According to GAM, a (10-10)-oriented surface of GaAl2C in P6_3/mmc (7.9 Å film) (remark: doubtful: it includes the strain energy of another functional's geometry) has an E_surf of 1.73 J/m2.